DFT results

[r2SCAN+rVV10] ordered Ta0.25Nb0.75Ni4Al (space group P-43m) (remark: doubtful: the cell and its end members may not have kept one structure): formation energy referenced to the F-43m phases of NbNi4Al and TaNi4Al = -0.227 meV per atom
[LDA] ordered Ta0.5Nb0.5Ni4Al (space group P-4m2) (remark: doubtful: it includes the strain energy of another functional's geometry): formation energy referenced to the F-43m phases of NbNi4Al and TaNi4Al = -0.466 meV per atom